MnFeSiO4 [#62] by r2SCAN+U → largest atomic moment 4.25 μB, magnetisation 0.00 T, lead of parallel spins over the best other order -22 meV per magnetic atom
UB6 [#221] by DFT-PBE → largest atomic moment 2.19 μB, magnetisation 0.00 T, size of the spin polarisation at Fermi level 0.0 %, lead of parallel spins over the best other order -132 meV per magnetic atom
Eu2OsH6 [#139] by DFT (r2SCAN) → largest atomic moment 6.61 μB, magnetisation 1.35 T, size of the spin polarisation at Fermi level 100 %, lead of parallel spins over the best other order 11 meV per magnetic atom
Cs4CoO2Te [#44] by DFT (r2SCAN) → largest atomic moment 2.16 μB, magnetisation 0.00 T, lead of parallel spins over the best other order -2 meV per magnetic atom